Simulation summary

formula, theory, remark, electron barrier height [eV], hole barrier height [eV]
interface between NiGe and GaP(001), r²SCAN with HSE06 band edges, this method failed a lab check: a barrier's change between two contacts on one III–V crystal; this method failed a lab check: a barrier's change between two nitrides or other such compounds on Si or Ge, 1.30, 0.932
Pt(110) on a CuBr(110) substrate, r²SCAN+rVV10 with HSE06 band edges, this method failed a lab check: a barrier's change between two metals on one substrate, 1.22, 0.965
1L TiS3 in contact with RuAl(110), r²SCAN+rVV10 with HSE06 band edges, "the sheet didn't stay whole; this method failed a lab check: a barrier's change between two contacts, against spectra", 0.0339, 1.08
Ag(100) on a Ba3P14(011) substrate, r²SCAN+rVV10 with HSE06 band edges, this method failed a lab check: a barrier's change between two metals on one substrate, 0.797, 1.64
interface between VSi2 and InAlAs2(001), r²SCAN with HSE06 band edges, this method failed a lab check: a barrier's change between two contacts on one III–V crystal; this method failed a lab check: a barrier's change between two nitrides or other such compounds on Si or Ge, 0.627, 0.733
Ta4N5(001) on a B(01-12) substrate, r²SCAN+rVV10 with HSE06 band edges, this method failed a lab check: a barrier's change between two metals on one substrate, 1.20, 0.848
"NiSi2(111) on a LiRhO2(0001) substrate, lattice match 2", r²SCAN+rVV10 with HSE06 band edges, this method failed a lab check: a barrier's change between two metals on one substrate, 2.24, 1.14
"WN(10-12) on a Ba2ZrO4(001) substrate, lattice match 2", r²SCAN+rVV10 with HSE06 band edges, this method failed a lab check: a barrier's change between two metals on one substrate, 0.812, 3.80
Hf(10-10) on a Ga3PO7(11-20) substrate, r²SCAN+rVV10 with HSE06 band edges, this method failed a lab check: a barrier's change between two metals on one substrate, 0.532, 4.93
1L Sb2Te3 in contact with Co(0001), r²SCAN+rVV10 with HSE06 band edges, "this method failed a lab check: a barrier's change between two contacts, against spectra", -0.350, 1.08
P63/mmc V2AlC(0001) on P-3m1 BaMg2Sb2(0001), r²SCAN+rVV10 with HSE06 band edges, this method failed a lab check: a barrier's change between two metals on one substrate, 0.227, 0.939
TiN(100) on a PtS2(0001) substrate, r²SCAN+rVV10 with HSE06 band edges, this method failed a lab check: a barrier's change between two metals on one substrate, 0.431, 0.769